Calculated properties

optB88-vdW//rev-vdW-DF2 predicts that the reaction Al(CH3)Cl2* → Al(CH3)Cl* + Cl* on Co(0001) (remark: this method puts whole depositions too far uphill; a bond is so stretched that an adsorbate may be little more than its pieces) has a ΔE_rxn (species adsorbed separately) of -0.03 eV.
RPBE//rev-vdW-DF2 predicts that H transfer to the surface (SiH3Cl* → SiH2Cl* + H*) on the Si-terminated Mo3Si(110) slab with a preadsorbed Br layer of 7.4 atoms nm⁻² (1.35 nm² cell) (remark: not checked against measurements) has a ΔE_rxn (species adsorbed separately) of 1.28 eV.
RPBE//rev-vdW-DF2 predicts that the reaction Ni(tmeda)(C2H5)Cl* + H* → Ni(tmeda)Cl* + C2H6* on Ni(111) (tmeda: tetramethylethylenediamine) (remark: this method puts whole depositions too far uphill) has a ΔE_rxn (species adsorbed separately) of -1.65 eV.
r2SCAN+rVV10 predicts that the reaction O-H* + MoO2Cl2 → O-MoO2Cl* + HCl (first ligand exchange) on hydroxylated wurtzite ZnO(10-10), with 3.0 terminal OH, 3.0 bridging OH and 3.0 H2O per nm² (1.34 nm² cell) (remark: not checked against measurements; other bonds change too) has a net energy change from isolated reactants to isolated products of -0.51 eV, a net energy change for adsorption plus surface reaction, starting from separated reactants and excluding product desorption of -0.78 eV and a ΔE for desorption of the volatile product of 0.27 eV.
optB88-vdW//rev-vdW-DF2 predicts that the loss of one H atom from adsorbed CC(O)CCHO to the Ir(100) surface, leaving CC(O)CCO* and H* (remark: not checked against measurements) has a ΔE_rxn (species adsorbed separately) of 0.19 eV.
rev-vdW-DF2 predicts that the reaction Ti(CH3CH(CH3)O)4* → Ti(CH3CH(CH3)O)3(CH3C(CH3)O)* + H* on Si-terminated C54-TiSi2(111) (remark: this method puts whole depositions too far uphill) has a ΔE_rxn (species adsorbed separately) of 0.66 eV.
rev-vdW-DF2 gives the reaction Hf(MeCp)2* → Hf(cyclo[C(CH2)CHCHCHCH])(MeCp)* + H* on Hf/N-terminated HfN(100) (remark: this method puts whole depositions too far uphill; an adsorbate's ring lies on the surface, and has nearly left its metal) a ΔE_rxn (species adsorbed separately) of -0.86 eV.
optB88-vdW//rev-vdW-DF2 predicts that scission of surface-bound CH2C into surface-bound CH2 and a carbon adatom on Rh(100) (remark: not checked against measurements) has a ΔE_rxn (species adsorbed separately) of -0.06 eV.
RPBE//rev-vdW-DF2 gives the reaction Al(CH3)2Cl* → Al(CH3)2* + Cl* on Al/Ni-terminated NiAl(110) precovered with 7.5 CH3 per nm² (0.94 nm² cell) (remark: this method puts whole depositions too far uphill; an adsorbed state may be short-lived; the layer rearranges into a higher form than its reference, and a lower one may exist; the layer has a lower arrangement that the search missed) a ΔE_rxn (species adsorbed separately) of 0.72 eV.
rev-vdW-DF2 gives Ta(CH3O)2(NH3)* dissociation to Ta(CH3O)2(NH2)* + H* over ε-TaN(10-11) with N termination (remark: this method puts whole depositions too far uphill) a ΔE_rxn (species adsorbed separately) of -1.40 eV.
rev-vdW-DF2 on r2SCAN+rVV10 geometries gives the reaction Si-O + H2 → Si-H + H-O of one molecule with one Si-O bond in glassy Hf2Si2O5N2 (at one 1.63 Å bond picked as typical, with the attacked Si bonded to 1 O and 3 N, and the leaving O to 2 Si at an angle of 132° to the bond) (remark: the same calculation in r2SCAN+rVV10 missed its lab check on reaction energies; a learned potential made the glass; the search is unsure in glasses with a metal; the attacked bond doesn't fully break) a net reaction energy E_rxn (reference: molecule in vacuum and empty glass matrix, negative values favorable) of 1.73 eV.
rev-vdW-DF2//r2SCAN+rVV10 gives the etch step (*N)SiF3 + HF(g) + H2O(g) → *NH + H2O(g) + SiF4(g) (HF breaking the last Si-N back bond, with H2O as the proton's relay; once the site has reacted with 2 HF) on amorphous Si3N4 surface bearing 4.3 fluorine atoms and 4.3 NH groups per square nanometer (at the Si that starts bonded to F at 1.57, F at 1.57, F at 1.58 and N at 1.68 Å, whose 1.68 Å bond breaks, 1.16 nm² cell) (remark: not checked against measurements; its edge-sharing tetrahedra may be unusually reactive; one patch of a glass that a learned potential made; one site of one small amorphous model; the reference surface relaxed to a lower form; the surface is metastable, as it has a lower form) a net energy change from isolated reactants to isolated products of -0.39 eV, an energy of reaction from infinitely separated reactants to surface-bound products prior to desorption of -1.53 eV and a combined desorption energy of the two volatile products of 1.14 eV.
optB88-vdW//rev-vdW-DF2 gives the surface reaction SiH2Br(ads) → SiH2(ads) + Br(ads) on ScSi(010) with mixed Sc/Si termination (c < a < b) (remark: not checked against measurements; a bond is so stretched that an adsorbate may be little more than its pieces) a ΔE_rxn (species adsorbed separately) of -0.71 eV.
RPBE//rev-vdW-DF2 predicts that the reaction AlH(CH3)2* → AlH(CH3)* + CH3* on Al/Rh-terminated RhAl(110) precovered with 5.9 Cl per nm² (1.01 nm² cell) (remark: this method puts whole depositions too far uphill; a bond is so stretched that an adsorbate may be little more than its pieces; the layer rearranges into a higher form than its reference, and a lower one may exist; it may split as it lands) has a ΔE_rxn (species adsorbed separately) of -0.10 eV.
RPBE//rev-vdW-DF2 predicts that the reaction CHCHCHCHCH* → CHCHCH* + C2H2* on Co/Si-terminated CoSi2(110) (remark: not checked against measurements) has a ΔE_rxn (species adsorbed separately) of -0.88 eV.
optB88-vdW//rev-vdW-DF2 gives the surface reaction Al(N(CH3)2)3Cl(ads) → Al(N(CH3)2)3(ads) + Cl(ads) on RuAl(110) with mixed Al/Ru termination (remark: this method puts whole depositions too far uphill) a ΔE_rxn (species adsorbed separately) of -0.21 eV.
rev-vdW-DF2 predicts that CH3N(CH2)CH3* → CH3N(CH2)CH2* + H* on Al/Cu-terminated η2-CuAl(001) (axes b < c < a) (remark: not checked against measurements) has a ΔE_rxn (species adsorbed separately) of 0.01 eV.
r2SCAN+rVV10 predicts that the reaction Si-Si + HCl → Si-Cl + H-Si of one molecule with one Si-Si bond in Si44O66 model of amorphous SiOₓ with x = 1.5 (at one 2.31 Å bond picked as typical, with the attacked Si bonded to 1 O and 3 Si, and the leaving Si to 3 O and 1 Si at angles of 105°, 111° and 116° to the bond) (remark: this method missed its lab check on reaction energies; the glass is a bond-switching model) has a net reaction energy E_rxn (reference: molecule in vacuum and empty glass matrix, negative values favorable) of 0.07 eV.
optB88-vdW//rev-vdW-DF2 gives CH3CH2I(ads) → C2H5(ads) + I(ads) on Ru(0001) at a F precoverage of 11.8 nm⁻² (1.02 nm² cell) (remark: not checked against measurements; the layer rearranges into a higher form than its reference, and a lower one may exist) a ΔE_rxn (species adsorbed separately) of 0.52 eV.
r2SCAN on r2SCAN+rVV10 geometries predicts that the reaction Si-O + H2S → Si-SH + H-O of one molecule with one Si-O bond in BPSG (Si28B6P4O75 model, Si:B:P = 14:3:2) (at one 1.66 Å bond picked for a low transition state, with the attacked Si bonded to 4 O, and the leaving O to 1 P and 1 Si at an angle of 123° to the bond) (remark: the same calculation in r2SCAN+rVV10 missed its lab check on reaction energies; the glass is a bond-switching model; other bonds change too; includes a lasting rearrangement of the glass) has a net reaction energy E_rxn (reference: molecule in vacuum and empty glass matrix, negative values favorable) of 0.45 eV.
PBE0-D3(BJ) on r2SCAN+rVV10 geometries predicts that the reaction Si-C + HCl → Si-Cl + H-C of one molecule with one Si-C bond in hydrogenated amorphous SiCN with 21 atomic percent hydrogen (simulated as Si46N32C26H28) (at one 1.96 Å bond picked for a low transition state and as typical, with the attacked Si bonded to 2 N and 2 C, and the leaving C to 1 H and 3 Si at angles of 106°, 114° and 120° to the bond) (remark: the same calculation in r2SCAN+rVV10 missed its lab check on reaction energies; the glass is a bond-switching model; this glass's gap and easiest reactions may be those of defects) has a net reaction energy E_rxn (reference: molecule in vacuum and empty glass matrix, negative values favorable) of -1.50 eV.
optB88-vdW//rev-vdW-DF2 gives the reaction Ni(CH2CHCH2)(Cp)* + H* → Ni(CH2CHCH2)* + CpH* on Ni/Si-terminated NiSi(010) (axes b < a < c) (remark: this method puts whole depositions too far uphill) a ΔE_rxn (species adsorbed separately) of -1.80 eV.
r2SCAN+rVV10 gives the reaction PH2* → PH* + H* (decomposition of an adsorbed fragment; the group's H moves to a surface Si atom that is three or more bonds from its site, and its P atom bonds to a surface Si atom that is bonded to its site) at two neighbouring rebonded atoms at a step's foot (Si-PH2 and Si-H) on rebonded SB step model of otherwise clean Si(001)-(2 × 1) (4.73 nm² cell) (remark: not checked against measurements; a bare dimer is flat rather than buckled in some state; its electronic state is in doubt; the steps were kept buckled, though a level form with spins is lower in some methods) a ΔE_r (product at best site found) of -1.08 eV.
rev-vdW-DF2//r2SCAN+rVV10 predicts that the reaction Cl* + AlMe2* → AlMe2Cl (ligand's removal by a reducing agent's fragment; following AlMe2Cl → AlMe2* + Cl*; the grafted Al is bonded to four W of the surface) on adsorbate-free W(110) (1.13 nm² cell) (remark: not checked against measurements; the starting surface has a lower form) has an energy of reaction to the separated products of 2.40 eV, a surface reaction energy excluding product desorption of 0.38 eV and an energy cost of desorbing the gaseous product from the surface of 2.01 eV.
optB88-vdW//rev-vdW-DF2 gives CF3CHCHC(CF3)O(ads) → CF3CCHC(CF3)O(ads) + H(ads) on Al/Cu-terminated θ-CuAl2(101) (remark: not checked against measurements; the surface itself rearranges) a ΔE_rxn (species adsorbed separately) of 0.18 eV.
r2SCAN+rVV10 gives the reaction GeH4 → GeH3* + H* (dissociative adsorption) on bare Ta(110) (1.23 nm² cell) (remark: not checked against measurements; other bonds change too) a reaction energy relative to the separated reactants of -4.82 eV.
RPBE//rev-vdW-DF2 gives the reaction MoH2Cp2* + H* → MoH2(Cp)* + CpH* on Mo(110) (remark: this method puts whole depositions too far uphill; an adsorbate's ring lies on the surface, and has nearly left its metal) a ΔE_rxn (species adsorbed separately) of -0.05 eV.
RPBE//rev-vdW-DF2 predicts that the reaction MoCl4(a) + Si(a) → MoCl3(a) + SiCl(a) on Mo/Si-terminated (110) tetragonal MoSi2 (remark: this method puts whole depositions too far uphill) has a ΔE_rxn (species adsorbed separately) of 0.39 eV.
r2SCAN+rVV10 predicts that the reaction Si-O + NH3 → Si-NH2 + H-O of one molecule with one Si-O bond in BSG (Si30B8O72, B:Si = 4:15) (lowest found in a search over such bonds) (remark: this method missed its lab check on reaction energies; the glass is a bond-switching model) has a net reaction energy E_rxn (reference: molecule in vacuum and empty glass matrix, negative values favorable) of -0.35 eV.
RPBE//r2SCAN+rVV10 gives the reaction CH3* + H* → CH4(g) (recombinative desorption) at the two atoms of one dimer (Ge-CH3 and Ge-H) on otherwise Cl-terminated Ge(001)-(2×1) (2.56 nm² cell) (remark: not checked against measurements) an energy of reaction to the separated products of 0.38 eV, a surface reaction energy excluding product desorption of 0.50 eV and an energy cost of desorbing the gaseous product from the surface of -0.11 eV.
r2SCAN+rVV10 predicts that the reaction Si-CH3 + CH3OH → Si-OCH3 + CH4 of one molecule with one Si-CH3 bond in Si30C10O55H30 model of organosilicate glass (SiCOH) with a methyl-to-silicon ratio of 1:3 (at one 1.83 Å bond picked as typical, with the attacked Si bonded to O at 1.61, O at 1.62, O at 1.64 and C at 1.83 Å, and the leaving C to 3 H and 1 Si at angles of 110°, 111° and 112° to the bond) (remark: this method missed its lab check on reaction energies; the glass is a bond-switching model) has a reaction energy (relative to the gas-phase molecule and pristine glass, by-product in the gas phase, negative if exothermic) of -1.27 eV.
RPBE//r2SCAN+rVV10 predicts that the etch step (*Br)(*O)(*OH)2AlBr2 → the surface without it + AlBr3(g) (AlBr3 leaving; once the site has reacted with 3 HBr) on bare amorphous Al2O3 (at the Al that starts bonded to O at 1.86, O at 1.92, O at 1.96, Br at 2.42, Br at 2.60 and Br at 2.65 Å, whose 1.92 Å bond breaks, whose 1.86 Å bond breaks, whose 1.96 Å bond breaks, 1.11 nm² cell) (remark: not checked against measurements; one patch of a glass that a learned potential made) has a ΔE_r (final state: separated products) of 0.94 eV.